Calculated properties

r2SCAN gives interstitial B at the metastable form of the coincidence interface of C54 TiSi2(001) with N-terminated wurtzite AlN(000-1) (one solute atom in 0.79 nm², cells matched 4:9 at the surfaces, in-plane twist 0.1°, AlN strains 2.5% and 1.9%, abc setting ordered shortest to longest) (remark: not checked against measurements; an idealized interface, with no sites tried inside the AlN; the clean interface may be only metastable; may not be fully relaxed; the conductor would break within itself first; the fracture surfaces are metastable) a free-surface segregation energy from an interstitial site in bulk TiSi2 (negative if bound) (solute on the TiSi2 fracture surface) of -1.20 eV.